| Compound | Symmetry | Method | Result | experiment |
|---|---|---|---|---|
| Sr₃IrO₆ | P2₁/c | Boltzmann equation in the hybrid HSE06 | share of the lattice thermal conductivity that is tunnelling between modes at 300 K by the Boltzmann equation in HSE06 19.15 %; mean width of the phonons, as a share of their frequency, at 300 K by the Boltzmann equation in HSE06 3.78 % | - |
| Nb2O5 | C2/m | Boltzmann equation in the hybrid HSE06 | share of the lattice thermal conductivity that is tunnelling between modes at 300 K by the Boltzmann equation in HSE06 16.00 %; ratio of the best direction's lattice thermal conductivity to the worst's at 300 K by the Boltzmann equation in HSE06 2.41; lattice thermal conductivity in its worst direction at 300 K by the Boltzmann equation in HSE06 1.76 W/(m K); mean width of the phonons, as a share of their frequency, at 300 K by the Boltzmann equation in HSE06 6.90 %; mean lattice thermal conductivity in HSE06 at 300 K 3.4 W/(m K) | Nb2O5 (amorphous): thermal conductivity 1.1 W/(m K) (film, 298 K, after heating to 500 C, picosecond thermoreflectance) |
| ScInO₃ | R3̄ | Boltzmann equation in the hybrid HSE06 | share of the lattice thermal conductivity that is tunnelling between modes at 300 K by the Boltzmann equation in HSE06 3.19 %; ratio of the best direction's lattice thermal conductivity to the worst's at 300 K by the Boltzmann equation in HSE06 1.03; lattice thermal conductivity in its worst direction at 300 K by the Boltzmann equation in HSE06 10.74 W/(m K); mean width of the phonons, as a share of their frequency, at 300 K by the Boltzmann equation in HSE06 1.80 %; mean lattice thermal conductivity in HSE06 at 300 K 10.96 W/(m K) | - |
| Sr2Hf3O8 | C2/m | Boltzmann equation in the hybrid HSE06 | share of the lattice thermal conductivity that is tunnelling between modes at 300 K by the Boltzmann equation in HSE06 3.73 %; ratio of the best direction's lattice thermal conductivity to the worst's at 300 K by the Boltzmann equation in HSE06 1.68; lattice thermal conductivity in its worst direction at 300 K by the Boltzmann equation in HSE06 5.03 W/(m K); mean width of the phonons, as a share of their frequency, in HSE06 at 300 K 1.9 %; mean lattice thermal conductivity at 300 K by the Boltzmann equation in HSE06 6.92 W/(m K) | - |
| TiGeO4 | Cmmm | Boltzmann equation in the hybrid HSE06 | share of the lattice thermal conductivity that is tunnelling between modes at 300 K by the Boltzmann equation in HSE06 2.57 %; ratio of the best direction's lattice thermal conductivity to the worst's at 300 K by the Boltzmann equation in HSE06 1.90; lattice thermal conductivity in its worst direction at 300 K by the Boltzmann equation in HSE06 14.15 W/(m K); mean width of the phonons, as a share of their frequency, in HSE06 at 300 K 2.4 %; mean lattice thermal conductivity in HSE06 at 300 K 19.05 W/(m K) | - |
| KYHf₃CN₄ | R3m | Boltzmann equation in the hybrid HSE06 | share of the lattice thermal conductivity that is tunnelling between modes at 300 K by the Boltzmann equation in HSE06 1.99 %; ratio of the lattice thermal conductivity in HSE06 at 300 K in the best direction to that in the worst 5.9; lattice thermal conductivity in HSE06 at 300 K in the worst direction 2.91 W/(m K); mean width of the phonons, as a share of their frequency, in HSE06 at 300 K 1.3 %; mean lattice thermal conductivity at 300 K by the Boltzmann equation in HSE06 12.32 W/(m K) | - |
| Li₂CuSb | Cmcm | Boltzmann equation in the hybrid HSE06 | share of the lattice thermal conductivity that is tunnelling between modes at 300 K by the Boltzmann equation in HSE06 6.03 %; mean width of the phonons, as a share of their frequency, in HSE06 at 300 K 4.2 % | - |
| CuBe₂BS₄ | Pmn2₁ | Boltzmann equation in the hybrid HSE06 | share of the lattice thermal conductivity that is tunnelling between modes at 300 K by the Boltzmann equation in HSE06 1.32 %; ratio of the best direction's lattice thermal conductivity to the worst's at 300 K by the Boltzmann equation in HSE06 1.19; lattice thermal conductivity in its worst direction at 300 K by the Boltzmann equation in HSE06 16.12 W/(m K); mean width of the phonons, as a share of their frequency, at 300 K by the Boltzmann equation in HSE06 0.87 %; mean lattice thermal conductivity in HSE06 at 300 K 17.5 W/(m K) | - |
| MgSnN₂ | Pna2₁ | Boltzmann equation in the hybrid HSE06 | share of the lattice thermal conductivity that is tunnelling between modes at 300 K by the Boltzmann equation in HSE06 0.20 %; ratio of the best direction's lattice thermal conductivity to the worst's at 300 K by the Boltzmann equation in HSE06 1.09; lattice thermal conductivity in its worst direction at 300 K by the Boltzmann equation in HSE06 44.91 W/(m K); mean width of the phonons, as a share of their frequency, at 300 K by the Boltzmann equation in HSE06 0.36 %; mean lattice thermal conductivity in HSE06 at 300 K 46.7 W/(m K) | - |
| Al₂Ge₂O₇ | C2/c | Boltzmann equation in the hybrid HSE06 | share of the lattice thermal conductivity that is tunnelling between modes at 300 K by the Boltzmann equation in HSE06 4.38 %; ratio of the best direction's lattice thermal conductivity to the worst's at 300 K by the Boltzmann equation in HSE06 1.09; lattice thermal conductivity in its worst direction at 300 K by the Boltzmann equation in HSE06 12.42 W/(m K); mean width of the phonons, as a share of their frequency, at 300 K by the Boltzmann equation in HSE06 1.22 %; mean lattice thermal conductivity in HSE06 at 300 K 13.1 W/(m K) | - |
| ordered BeSe₀.₅S₀.₅ | P4̄m2 | Boltzmann equation in the hybrid HSE06 | share of the lattice thermal conductivity that is tunnelling between modes at 300 K by the Boltzmann equation in HSE06 0.08 %; ratio of the best direction's lattice thermal conductivity to the worst's at 300 K by the Boltzmann equation in HSE06 1.39; lattice thermal conductivity in its worst direction at 300 K by the Boltzmann equation in HSE06 66.74 W/(m K); mean width of the phonons, as a share of their frequency, at 300 K by the Boltzmann equation in HSE06 0.24 %; mean lattice thermal conductivity in HSE06 at 300 K 84.0 W/(m K) | - |
| γ-BiB3O6 | P21/c | Boltzmann equation in the hybrid HSE06 | share of the lattice thermal conductivity that is tunnelling between modes at 300 K by the Boltzmann equation in HSE06 14.18 %; mean width of the phonons, as a share of their frequency, at 300 K by the Boltzmann equation in HSE06 1.49 %; mean lattice thermal conductivity in HSE06 at 300 K 4 W/(m K) | - |
| BeAl₄S₇ | Cc | Boltzmann equation in the hybrid HSE06 | share of the lattice thermal conductivity that is tunnelling between modes at 300 K by the Boltzmann equation in HSE06 1.87 %; ratio of the best direction's lattice thermal conductivity to the worst's at 300 K by the Boltzmann equation in HSE06 1.11; lattice thermal conductivity in its worst direction at 300 K by the Boltzmann equation in HSE06 10.23 W/(m K); mean width of the phonons, as a share of their frequency, at 300 K by the Boltzmann equation in HSE06 0.74 %; mean lattice thermal conductivity in HSE06 at 300 K 10.8 W/(m K) | - |
| CrF2 | Pbcn | Boltzmann equation in the hybrid HSE06 | share of the lattice thermal conductivity that is tunnelling between modes at 300 K by the Boltzmann equation in HSE06 8.04 %; mean width of the phonons, as a share of their frequency, in HSE06 at 300 K 3.2 % | - |
| CaTi2O4 | Cmcm | Boltzmann equation in the hybrid HSE06 | share of the lattice thermal conductivity that is tunnelling between modes at 300 K by the Boltzmann equation in HSE06 3.95 %; mean width of the phonons, as a share of their frequency, at 300 K by the Boltzmann equation in HSE06 1.45 % | - |
| ordered In₀.₂Al₀.₈N | Pna2₁ | Boltzmann equation in the hybrid HSE06 | share of the lattice thermal conductivity that is tunnelling between modes at 300 K by the Boltzmann equation in HSE06 1.00 %; mean width of the phonons, as a share of their frequency, at 300 K by the Boltzmann equation in HSE06 0.30 %; mean lattice thermal conductivity at 300 K by the Boltzmann equation in HSE06 64.12 W/(m K); mean lattice thermal conductivity in HSE06 at 300 K in grains of 20 nm 7.5 W/(m K) | - |